First-principles data

GFN1-xTB (tight binding) predicts that Sn$_{3}$SiGe$_{4}$ [Cm, monoclinic] (pressure: 2 GPa) (remark: without LO-TO splitting) has a maximum zone-center phonon frequency (no LO-TO splitting) of 318 1/cm.
DFT-HSE06 gives hafnium germanate [I$\bar{4}$m2, tetragonal] a calculated E$_{g}$ (direct) of 5.199 eV.